Computed values

C6H18Mn2O16 in P-1 by r2SCAN+U+rVV10 => electron mass (at 17° from [101]) 5.4 m_e, electron mass (at 4° from b) 14 m_e
trigonal Ba3NiRu2O9 in P-3m1, trigonal by r2SCAN+U => electron mass (in the ab plane) 3.0 m_e
rhombohedral CsLuSe2 in R-3m, rhombohedral by r2SCAN+rVV10 => electron mass (in the ab plane) 0.40 m_e, electron mass (along c) 0.53 m_e
CuHgPaTe3 in P21/m by r2SCAN+rVV10 => electron mass (along b) 4.0 m_e, electron mass (at 6° from the normal to the bc plane) 26 m_e, electron mass (at 6° from c) 41 m_e
orthorhombic K3GaH6 in Cmc2_1, orthorhombic by r2SCAN meta-GGA => electron mass (along a) 0.71 m_e, electron mass (along b) 0.74 m_e, electron mass (along c) 3.3 m_e
monoclinic Cu2HgSiTe3Se in Cm, monoclinic by r2SCAN+rVV10 => electron mass (along b) 0.12 m_e, electron mass (along a) 0.13 m_e, electron mass (normal to the ab plane) 0.30 m_e
Tl3BS4 in C2 by r2SCAN+rVV10 => electron mass (at 14° from a) 0.31 m_e, electron mass (along b) 0.46 m_e, electron mass (at 14° from the normal to the ab plane) 0.99 m_e
orthorhombic Cs2NpTe3 in Cmcm, orthorhombic by r2SCAN+rVV10 => electron mass (along c) 0.056 m_e, electron mass (along b) 48 m_e
monoclinic Tl2VSe2F in P2_1/m, monoclinic by r2SCAN meta-GGA => electron mass (at 25° from the normal to the bc plane) 2.6 m_e, electron mass (along b) 3.5 m_e, electron mass (at 2° from [10−1]) 4.6 m_e
C6H14O2S2 in P-1 by r2SCAN+rVV10 => electron mass (at 4° from [1−10]) 1.1 m_e, electron mass (at 11° from [110]) 5.0 m_e, electron mass (at 8° from the normal to the ab plane) 13 m_e
MnFeO(BO3) in Pnma by r2SCAN+U => electron mass (along b) 2.6 m_e, electron mass (along a) 29 m_e, electron mass (along c) 35 m_e
monoclinic TiV3O8 in Cc, monoclinic by r2SCAN+U => electron mass (along b) 2.1 m_e, electron mass (at 3° from c) 3.5 m_e
CdSbO2F in P21/m by r2SCAN+rVV10 => electron mass (at 2° from a) 0.88 m_e, electron mass (along b) 1.5 m_e, electron mass (at 2° from the normal to the ab plane) 2.2 m_e
triclinic SrMgCr(PO4)2 in P-1, triclinic by r2SCAN+U => electron mass (at 18° from [110]) 11 m_e, electron mass (at 15° from the normal to the ab plane) 30 m_e
monoclinic Li2NiCo(PO4)2 in P2_1/m, monoclinic by r2SCAN+U => electron mass (along b) 11 m_e
rhombohedral NaLi2TlBr6 in R3, rhombohedral by r2SCAN+rVV10 => electron mass (in the ab plane) 0.85 m_e, electron mass (along c) 1.1 m_e